compound  space group  system  theory  remark  result
InS₂Sc (101̄10) surface  R3̄m  terminated by S over ScIn  r2SCAN meta-GGA  -  γ_surf 0.28 J m⁻²
rocksaline MgMoN₂  -  C substitutional on N (C(N)), in the growth that favours it most  r2SCAN with HSE06 band edges  -  defect formation energy at mid-gap 0.21 eV
4H-CSi  -  F substitutional on C paired with a P substitutional on C (F(C)–P(C))  r2SCAN meta-GGA  F_C–P_C(+4) may not be converged  E_bind for (F(C)-P(C))⁴⁺ formed from F(C)³⁺ + P(C)⁺ (positive = bound) -1.16 eV
Ba3In2O5F2  I4/mmm  -  r2SCAN meta-GGA  -  first-neighbor distance r(In–O) 2.09 Å; first-neighbor distance r(In–F) 2.55 Å; first-neighbor distance r(Ba–O) 2.67 Å
Al₂₀Cr₂Y (110) surface  Fd3̄m  terminated by CrAl over 2 Al and, on the other side, terminated by 2 Al over 5 Al  r2SCAN meta-GGA  -  surface energy γ̄ (mean of top and bottom surfaces) 1.14 J m⁻²; tensile surface stress averaged over both faces and all in-plane directions 2.4 N/m
CrS₆ScY₂ (111) surface  P2₁/c  terminated by S over 3 S, from the bulk band edges  r2SCAN meta-GGA  -  ionization potential (IP) 6.14 eV
CoGe₂O₆Sr (111̄) surface  C2/c  terminated by SrO over O  r2SCAN+U  -  γ_surf 0.97 J m⁻²
AlₓSc₁₋ₓN (x = 0.933)  P6₃mc  random solid solution  r2SCAN meta-GGA  -  enthalpy of formation -1.63 eV per atom